Calculated properties

PBEsol predicts that a S_O center (site 2 of 3) in SrHfV2O8 (#12) (1 in 32) has a substitution energy of 2.36 eV. PBEsol predicts that a (11-20)-oriented W2RuNi2Si4 surface (#156) (5.9 Å film) has a DOS near EF (about ±0.2 eV) of 0.764 states/eV per atom. r²SCAN+SOC predicts that a Sn_Bi center in Mg2InBi (#123) (1 in 8) has a DOS near EF (about ±0.4 eV) of 0.353 states/eV per atom. PBEsol predicts that a (1 0 0)-oriented MgLa2Y surface (#12) (7.8 Å film) has a work function Φ of 3.15 eV. HSE06 predicts that a (1 0 0)-oriented MgLaPd2Zn surface (#119) (4.0 Å film) (remark: doubtful) has a work function Φ of 3.51 eV. optB88-vdW predicts that a (1 1 0)-oriented Zr3TiRh4 surface (#123) (11.0 Å film) has a work function Φ of 4.20 eV. PBEsol gives an O_F center in RaMoF6 (#166) (1 in 18) a M_tot per cell of 5 μ_B and a highest spin magnetic moment among all atomic sites of 1.210 μ_B. r2SCAN predicts that a S_Cl center in CsVCl6 (#216) (1 in 24) has a M_tot per cell of 1 μ_B and a highest spin magnetic moment among all atomic sites of 0.378 μ_B.